gas-phase reaction AsMe2(OiPr) → AsMe2 + OiPr by a collision-limit estimate on r²SCAN-D4//PBE0-D3(BJ) (remark: not checked against measurements) => log10 k_∞ (s⁻¹), upper bound, 200 °C -12.0, log10 k_∞ (s⁻¹), upper bound, 300 °C -6.6, log10 k_∞ (s⁻¹), upper bound, 400 °C -2.7
gas-phase reaction Zn(CF3)Cl → ZnCl + CF3 by a collision-limit estimate on CCSD(T)//PBE0-D3(BJ) (remark: not checked against measurements) => log10 k_∞ (s⁻¹), upper bound, 200 °C -15.6, log10 k_∞ (s⁻¹), upper bound, 300 °C -9.7, log10 k_∞ (s⁻¹), upper bound, 400 °C -5.6